Calculated properties

Calculations on a Zn atom (bonded to 4 O; 3.83 Å from the defect) at an O vacancy holding one H (charge -1; as H on metal; the missing O was bonded to 1 Ga and 3 Zn; nearest metals Ga at 1.7 Å, Zn at 1.8 Å, Zn at 2.3 Å, Zn at 2.6 Å and Zn at 3.1 Å) in amorphous Ga-Zn oxide (Ga:Zn = 1:5) with LAK on r2SCAN geometries (remark: such values missed their lab check; a learned potential made the glass; it may ionize in a larger cell; metals trap two of the electrons, and in HSE06 such forms are almost never as stable as charge +1; the sign means little, as η is near 1) yield a C_Q (e²qQ/h) of ⁶⁷Zn of -21.7 MHz.
With r²SCAN, we obtain for a Zn atom (bonded to 4 O; 3.33 Å from the defect) at an O vacancy (charge 0; the missing O was bonded to 4 Zn; nearest metals Zn at 1.7 Å, Zn at 1.8 Å, Zn at 1.9 Å, Zn at 2.1 Å and Zn at 3.2 Å) in amorphous In-Zn oxide (In:Zn = 1:5) (remark: such values missed their lab check; a learned potential made the glass; it may ionize in a larger cell) a C_Q (e²qQ/h) of ⁶⁷Zn of 33.5 MHz and a quadrupolar asymmetry of 0.33.
With r²SCAN, we obtain for a Zn atom (bonded to 4 O; 3.40 Å from the defect) at interstitial H (charge -1; as H on metal; nearest metals Zn at 1.7 Å, Ga at 1.7 Å, Ga at 2.7 Å, Zn at 2.8 Å and Zn at 3.1 Å) in amorphous Ga-Zn oxide (Ga:Zn = 1:2) (remark: such values missed their lab check; a learned potential made the glass; usually not the lowest form at this charge) a C_Q (e²qQ/h) of ⁶⁷Zn of 21.6 MHz and a quadrupolar asymmetry of 0.45.
Calculations on a Zn atom (bonded to 4 O; 3.23 Å from the defect) at an O vacancy (charge +2; the missing O was bonded to 2 Ga and 1 Zn; nearest metals Ga at 2.0 Å, Ga at 2.1 Å, Zn at 2.1 Å, Ga at 2.2 Å and Ga at 3.2 Å) in amorphous Ga-Zn oxide (Ga:Zn = 1:1) with HSE06 on r2SCAN geometries (remark: such values missed their lab check; a learned potential made the glass; includes a lasting rearrangement of the glass) yield a C_Q (e²qQ/h) of ⁶⁷Zn of -23.4 MHz.